DFT results

With DFT (r2SCAN), we obtain for CeCsS₂ (space group R-3m) a formation energy of -2.1 eV per atom.

Calculations on Li5Sr2Pd5 (space group Pmmm) with DFT (r2SCAN) yield a formation energy of -0.4 eV per atom.